DFT results

Crystal, Symmetry, Case, Method, Remark, Result
antipolar Pbca-Hf₀.₂₅Zr₀.₇₅O₂ with 3.12% of the host cations replaced by calcium and 1.56% of the oxygen sites left vacant to compensate, -, "stress-free, Zr₂₄Hf₇CaO₆₃ SQS supercell, one configuration", HSE06 on r2SCAN+rVV10 geometries, not checked against measurements, total energy relative to the ferroelectric orthorhombic phase (Pca21) -7.9 meV per formula unit
"SiH₃N(CH₃)₂ adsorbed on an IrSi(011) slab (axes b < a < c), Si-terminated and precovered with 5.1 F per nm²", -, surface cell area 1.57 nm², rev-vdW-DF2, this method missed its lab check on clean surfaces; it may split as it lands; a pose with a barely broken bond is lower; an adsorbed state may be short-lived, adsorption energy relative to that on the clean surface (positive = destabilized) 0.33 eV
Al₈SbAs₇, F-43m, "substitutional Ca on the Al site (CaAl), ordered alloy, 16e site, 4 As neighbours at a mean 2.48 Å", r²SCAN, -, "net atomic charge of Ca from Bader analysis, defect charge state -1 1.42 e"
heterobilayer with ZrS₂ on top of polar CuInP₂Se₆, -, "polar layer strained into a √3×√3 on 1×1 coincidence cell at 30° rotation, with both its copper side and its dipole facing ZrS₂", r2SCAN+rVV10, not checked against measurements, interlayer adhesion energy 17.65 meV/Å^2; vertical distance between the nearest atomic planes of adjacent layers 3.150 Å; vacuum-to-vacuum electrostatic potential step (top minus bottom) 0.241 V; electron transfer to ZrS₂ from the polar layer 4.00 ×10¹² cm⁻²
hexagonal gallium(III) nitride, -, "substitutional Mn on the Ga site neighboring a Ga vacancy defect (MnGa–VGa), charge state -3, S = 2, approximately Cs symmetry", HSE06, may be spin-contaminated, net spin magnetization summed over all Ga sites 0.11 electrons; net spin magnetization summed over all Mn sites 4.00 electrons; net spin magnetization summed over all N sites -0.11 electrons
Al(CH₃CH(CH₂)CH₃)F* decomposition to AlF* and CH₃CH(CH₂)CH₃* on the Al termination of NiAl(100), -, -, harmonic transition-state theory on rev-vdW-DF2, "this method missed its lab check on barriers; the saddle has no imaginary mode on a rigid slab; the barrier may be too low, as DFT didn't follow the whole path", "log10 of the forward rate constant in s⁻¹ at 200 °C 8.8; log10 of the forward rate constant in s⁻¹ at 300 °C 9.4; log10 of the forward rate constant in s⁻¹ at 400 °C 9.9; log10(k_rev/s⁻¹) at 300 °C, per site at unit coverages 5.6"
bare (101) surface of anatase TiO₂, -, "Cl atom (bonded to Mo; one of 2 alike) of intact adsorbed MoOCl4, 0.86 nm⁻² coverage", PBEsol ΔSCF on r2SCAN+rVV10 geometries, "not checked against measurements; partly dissociated, with a bond stretched by over 18%; at best metastable, as a reacted form is lower; less sure, as electrons probably drifted into a level that the hole pulls down", Cl 2p3/2 binding energy shift relative to Cl bonded to Mo in gas-phase MoOCl₄ -1.85 eV
corundum (aluminum oxide), -, "substitutional Ca on the Al site neighboring Cu in an interstitial position (Ca_Al–Cuᵢ), global-minimum configuration found for each charge state", r²SCAN, not checked against measurements, "donor level (+1/0) above Ev 2.39 eV; pressure dependence of the (+1/0) level above EV, d(ET − EV)/dP -8 meV/GPa; pressure dependence of the (+1/0) level depth below EC, d(EC − ET)/dP 57 meV/GPa"